DFT results

| Crystal | Case | Theory | Remark | Result |
|---|---|---|---|---|
| the reaction Ru(C2H5)Cp(CO)2* → Ru(C2H5)Cp(CO)* + CO* on Ru(10-15) precovered with 4.1 C2H5 per nm² | 1.69 nm² cell | harmonic transition-state theory on r²SCAN+rVV10//rev-vdW-DF2 | the same calculation in rev-vdW-DF2 missed its lab check on clean surfaces' barriers; may be too fast, as any rise to the separated fragments isn't counted | log₁₀ of the forward rate constant kf (s⁻¹) at 200 °C 10.9; log₁₀ of the forward rate constant kf (s⁻¹) at 300 °C 11.3; log₁₀ of the forward rate constant kf (s⁻¹) at 400 °C 11.6 |
| CCHCHC(C)C(a) → CCHCHCC(a) + C(a) on Ir(211) precovered with 3.7 × 10¹⁴ O atoms/cm² | 1.09 nm² cell | harmonic transition-state theory on optB88-vdW//rev-vdW-DF2 | the same calculation in rev-vdW-DF2 missed its lab check on clean surfaces' barriers; the layer rearranges into a higher form than its reference, and a lower one may exist | log₁₀ of the forward rate constant kf (s⁻¹) at 200 °C -1.5; log₁₀ of the forward rate constant kf (s⁻¹) at 300 °C 1.2; log₁₀ of the forward rate constant kf (s⁻¹) at 400 °C 3.0; log10 of the reverse rate coefficient in s⁻¹ per surface site at 300 °C, for unit coverages of the reacting species 0.3 |
| reaction Rh(acac)(cod)* + H* → Rh(cod)* + Hacac* on Rh(100) | Hacac: acetylacetone (enol), acac: acetylacetonate, cod: 1,5-cyclooctadiene | harmonic transition-state theory on r²SCAN+rVV10//rev-vdW-DF2 | the same calculation in rev-vdW-DF2 missed its lab check on barriers; the saddle is only one stage's, and another may be higher; DFT didn't follow the whole path | log10 of the forward rate constant in site⁻¹ s⁻¹ at 200 °C and unit coverages 2.7; log10 of the forward rate constant in site⁻¹ s⁻¹ at 300 °C and unit coverages 4.6; log10 of the forward rate constant in site⁻¹ s⁻¹ at 400 °C and unit coverages 5.9; log10 of the reverse rate coefficient in s⁻¹ per surface site at 300 °C, for unit coverages of the reacting species 4.4 |